When an O atom (bonded to 2 In, 1 Ga and 1 Zn; 3.26 Å from the defect) at an O vacancy (charge 0; the missing O was bonded to 1 In, 1 Ga and 2 Zn; nearest metals In at 1.5 Å, Ga at 1.8 Å, Zn at 2.2 Å, Zn at 2.7 Å and Ga at 3.5 Å) in amorphous phase of InGaZnO4 (3 K/ps quench) is calculated with r2SCAN (remark: not checked against measurements; a learned potential made the glass; includes a lasting rearrangement of the glass; with the core hole its sign may differ), the initial-state O 1s binding-energy shift (relative to its element's mean in the defect-free film) is -0.06 eV and the initial-state O 1s binding-energy shift (relative to the same atom without the defect) is 0.14 eV.